First-principles data

1. rock-salt InP (Fm-3m), (001) surface, 13.7 Å film: RPBE electronic DOS in a window of about ±0.2 eV centered on the Fermi energy 0.514 states/eV per atom
2. bcc Fe(111) surface (Im-3m, cubic), d_slab = 4.0 Å: PBE (remark: doubtful: it includes the strain energy of another functional's geometry) specific surface energy 2.9 J/m2; vs observed: Fe (Im-3m): mean surface energy 2.1 J/m² (generally measured just below the melting point)
3. iron nickel boride FeNiB2 (P2_1/m, monoclinic), v_B^× (site 2 of 2), 32 atoms per supercell: PBEsol mean outward displacement of first-shell atoms from the defect site -0.017 angstrom, maximum host-atom displacement 0.090 angstrom
4. ordered In0.2Ga0.8As0.8Sb0.2(11-20) surface (R3m, rhombohedral), d_slab = 6.2 Å: PBE+D3(BJ) VBM depth below vacuum 4.7 eV
5. InTe-II: r2SCAN electronic DOS in a window of about ±0.4 eV centered on the Fermi energy 0.398 states/eV per atom
6. potassium phosphide K3P (P6_3/mmc, hexagonal): HSE06@PBE computed E_gap 0.8 eV
7. BiCuSeO (P4/nmm), (100) surface, 7.9 Å film: PBEsol computed Eg^dir 0.474 eV
8. ordered Hf0.5Zr0.5O2 (Pc, monoclinic): TPSS computed max. energy gap near EF 4.085 eV, computed ε(lowest unoccupied) − ε(highest occupied) 4.085 eV
9. ordered Si2.5Ge0.5N4 (Cc, monoclinic), C_N (site 8 of 8), 1 of 16 replaced: r2SCAN ΔE_sub 3.6 eV
10. TiTaMo2Si8 (C222): r2SCAN electronic DOS in a window of about ±0.4 eV centered on the Fermi energy 0.339 states/eV per atom
11. zinc-blende GaP (F-43m), (110) surface, 9.6 Å film: PBEsol mean nearest-neighbour distance 2.335 angstrom, film thickness (nucleus to nucleus) 8.097 angstrom, shortest interatomic distance 2.316 angstrom
12. ordered W0.5Mo0.5GeSi (Amm2, orthorhombic): MACE-MPA-0 (machine-learned potential) polycrystalline shear modulus in the Voigt-Reuss-Hill approximation 153.8 GPa, Young's modulus (Voigt–Reuss–Hill average) 369.3 GPa, Hill-averaged Poisson ratio 0.201